- LuTaO4 (P-4m2): PBE (remark: doubtful) mean electron mass 0.70 m_e
- YScIn2N4 (Cm): PBEsol mean electron mass 0.15 m_e